Computed values

According to DFT-HSE06, the (11-1) face of monoclinic AgAlTeSe (space group Cc, #9) (Te-terminated, with Al beneath, from the bulk band edges) has an E$_{vac}$ − E$_{CBM}$ of 3.85 eV.
At the DFT-r2SCAN level, the (101) face of tetragonal BeZnGe$_{2}$As$_{4}$ (space group I-4, #82) (terminated by half a plane of Zn, with As beneath) shows a mean specific surface energy of 0.96 J/m^2 and a mean surface stress (f$_{xx}$ + f$_{yy}$)/2 (tension positive) of 1.2 N/m.
According to DFT-r2SCAN, the (010) surface of FeN2 (space group Pnnm) (ending in N over Fe) has a mean in-plane tensile surface stress of -3.3 N/m.
According to DFT-r2SCAN, the (100) face of cubic CuCo$_{2}$S$_{4}$ (copper cobalt sulfide) (space group Fd-3m, #227) (terminated by 2 S, with 2 Co beneath) has a work function Φ of 5.80 eV.
According to r2SCAN with HSE06 band edges, a fluorine vacancy (V$_{F}$) in monoclinic LiHo$_{3}$Ge$_{2}$O$_{8}$F$_{2}$ (space group C2/c, #15) (in the growth that favours it most) (remark: further charges may be stable) has a formation energy with the Fermi level at midgap of 0.57 eV.
At the r2SCAN+rVV10 with HSE06 band edges level, P vacancy in In2AsP (space group I-42d) (remark: further charges may be stable) shows a free-to-bound emission linewidth at 300 K (hole capture in charge state -1) of 0.24 eV.
According to DFT-r2SCAN, a neutral phosphorus vacancy (V$_{P}$) in CrVO4-type indium phosphate (space group Cmcm, #63) (P-rich) has an energy of formation of 12.98 eV.
At the DFT-HSE06 level, the (111) surface of elpasolite Rb2NaYF6 (space group Fm-3m) (ending in half a plane of Na over RbF3, from the bulk band edges) shows an E$_{vac}$ − E$_{CBM}$ of -0.77 eV.
According to r2SCAN+rVV10, the (11-20) surface of AgC2N3 (space group P3121) (ending in N over 2 C, 2 N, N, 2 Ag (out of Ag3C2N4) and 2 C, from the bulk band edges) has an E$_{vac}$ − E$_{CBM}$ of 3.33 eV.
At the DFT-HSE06 level, the (10-10) face of hexagonal Ba$_{4}$Nb$_{2}$O$_{9}$ (space group P6$_{3}$/m, #176) (terminated by 2 Ba (out of Ba$_{2}$Nb$_{2}$), with 2 O, O, O, 2 Nb (out of Ba$_{2}$Nb$_{2}$) and 2 O beneath, from the bulk band edges) shows an E$_{vac}$ − E$_{VBM}$ of 4.75 eV.
According to DFT-r2SCAN, the scandium-magnesium pair (Sc$_{Hf}$–Mg$_{Hf}$) in monoclinic HfZrO$_{4}$ (HZO) (space group Pc, #7) (an ordered alloy) has a metastable (−1/−2) double acceptor level above the valence band of 0.94 eV and a metastable (−2/−3) triple acceptor level above the valence band of 0.69 eV.
According to DFT-r2SCAN, a neutral scandium vacancy (V$_{Sc}$) in monoclinic Sc$_{3}$NiSi$_{3}$ (space group C2/m, #12) (site 4i at 0.24 0 0.23, Sc-rich) has a formation energy before geometry optimization of 3.60 eV and a total magnetic moment change ΔM of 0.0 μB.
At the r2SCAN with HSE06 band edges level, interstitial molybdenum (Mo$_{i}$) in triclinic Nb$_{2}$MoO$_{8}$ (space group P1, #1) (remark: further charges may be stable) shows a number of unpaired electrons (q = +6) of 0.00, a number of unpaired electrons (q = +5) of 1, a number of unpaired electrons (q = +4) of 0.00 and a number of unpaired electrons (q = +3) of 1.
According to r2SCAN with HSE06 band edges, interstitial Na in alpha-quartz SiO2 (space group P3221) (remark: further charges may be stable) has a (+1/0) donor level above the valence band of 6.30 eV and a (+1/0) donor level below the conduction band of 1.48 eV.
According to r2SCAN with HSE06 band edges, La on Sr's site in Sr2TeF2 (space group I4/mmm) (in the growth that favours it most) has a defect formation energy at the valence band maximum (q = +1) of -1.61 eV and a defect formation energy at the valence band maximum (q = -1) of 4.24 eV.
At the DD-RSH-CAM level, Mn on Sc's site in delafossite AgScO2 (space group R-3m) shows a (+1/0) donor level above the valence band of 1.05 eV, a (+1/0) donor level below the conduction band of 3.20 eV, a (0/−1) acceptor level above the valence band of 2.26 eV and a (0/−1) acceptor level below the conduction band of 1.98 eV.